Calculated properties

intermetallic BaSr2Cd (space group I4/mmm); HSE06 (remark: without LO-TO splitting); highest phonon wavenumber at q = 0 (without LO–TO splitting): 99 cm-1
indium gallium aluminum phosphide (In2Ga4AlP7) (space group Imm2), ε = +2% along [100], all other strain components zero; PBEsol (remark: without LO-TO splitting); highest phonon wavenumber at q = 0 (without LO–TO splitting): 432 cm-1